[LDA] tetragonal In2PSb (P-4m2), P-4m2 ordered phase, 33% dissimilar pairs (remark: doubtful: it includes the strain energy of another functional's geometry): energy relative to the Pmm2 order = -3.569 meV/atom
[GFN1-xTB (tight binding)] InAl3P2As2 (I212121): energy relative to the Pmm2 order = -19.96 meV/atom
[PBEsol+D3] TlGaPAs (Ima2) (remark: doubtful: it includes the strain energy of another functional's geometry): energy relative to the Pmm2 order = 0.605 meV/atom
[PBE+D3] InGaAsSb (P2221) (remark: doubtful: it includes the strain energy of another functional's geometry): energy relative to the Pmm2 order = 0.330 meV/atom